| Compound | System | Theory | Remark | Hf 4f7/2 core ionization energy (relative to the vacuum level of the surface with no adsorbate, calibrated using one experimental peak) [eV] |
|---|---|---|---|---|
| bare (-111) surface of monoclinic HfO2 | surface Hf atom (bonded to 5 O, and to F of the adsorbate; 1.0 Å below the adsorbate-free surface's top heavy atom) beside the adsorbed product of the step MoF6 → MoF5* + F*, adsorbed at a surface density of 0.76 × 10¹⁴ per cm² | PBEsol ΔSCF on r2SCAN+rVV10 geometries | its lab check passed, but had no case like this; its calibration, in a metal, may not carry over; the product may have lower forms; less sure for a transition metal in a compound | 21.77 |